Computed values

Task: estimate the r2SCAN+rVV10 result for rhombohedral La8IrSe4S3 (space group R-3m).
Answer: formation energy -2.2 eV per atom